At the DFT-r2SCAN level, BiP4O12 [C2/c] shows a Pugh's ductility index (B/G) of 1.20, a speed of longitudinal sound waves of 4.71 km/s, a sound velocity vT (shear mode) of 2.96 km/s, an average elastic wave velocity vm of 3.26 km/s, a Debye temperature θD of 414 K and a minimum lattice contribution to the thermal conductivity of 1.1 W m⁻¹ K⁻¹.

According to DFT-r2SCAN, Rh4HfY3 [P4/mmm] (remark: metallic, and in good metals electrons carry most of the heat) has a Pugh's ductility index (B/G) of 3.45, a speed of longitudinal sound waves of 4.44 km/s, a sound velocity vT (shear mode) of 2.03 km/s, an average elastic wave velocity vm of 2.29 km/s, a Debye temperature θD of 254 K and a minimum lattice contribution to the thermal conductivity of 0.66 W m⁻¹ K⁻¹.

According to DFT-r2SCAN, RuW3 [Pm-3n] (remark: metallic, and in good metals electrons carry most of the heat) has a Pugh's ductility index (B/G) of 2.29, a speed of longitudinal sound waves of 5.38 km/s, a sound velocity vT (shear mode) of 2.83 km/s, an average elastic wave velocity vm of 3.16 km/s, a Debye temperature θD of 378 K and a minimum lattice contribution to the thermal conductivity of 0.99 W m⁻¹ K⁻¹.

According to DFT-r2SCAN, InTi3N [Cmcm] (remark: metallic, and in good metals electrons carry most of the heat) has a Pugh's ductility index (B/G) of 1.75, a speed of longitudinal sound waves of 6.43 km/s, a sound velocity vT (shear mode) of 3.66 km/s, an average elastic wave velocity vm of 4.07 km/s, a Debye temperature θD of 491 K and a minimum lattice contribution to the thermal conductivity of 1.3 W m⁻¹ K⁻¹.